Computed values

rev-vdW-DF2//r2SCAN+rVV10 predicts that the reaction O-H* + Ru(PhEt)(Et-chd) → O-Ru(Et-chd)(PhEt·H)* (Ru(PhEt)(Et-chd) = (1-ethyl-1,4-cyclohexadiene)(ethylbenzene)ruthenium) on OH-terminated amorphous InGaZnO$_4$ (6.9 OH nm⁻²) (supercell area of 1.16 nm²) (remark: r2SCAN+rVV10 missed its lab check on barriers; a higher saddle may lie on the way; a lower path may exist; an unconfirmed saddle; crowded by its periodic images; one patch of a glass that a learned potential made; the slab has a lower form) has an activation energy E$_a$ referenced to the adsorbed state of 1.33 eV and an E$_{TS}$ relative to the separated reactants of 0.30 eV.